First-principles data

SG4 gives MgPtCuGa in F-43m a N(E) within ~0.2 eV of EF of 0.300 states/eV per atom and a ⟨vF⟩ of 10.62 10⁵ m/s.